At the ωB97M-V/SMD//B3LYP-D4 level, the third transition state in the aqueous cleavage of the Hf-O bond of Hf(OH)3-OHf(OH)3 (a cluster model of HfO2) by HF2⁻ (2 further explicit waters, etchant at 1 mol/L, a path on which the metal first binds the new group; at this point: Hf-F forms) shows a forming-bond Hf–F Wiberg index of 0.04.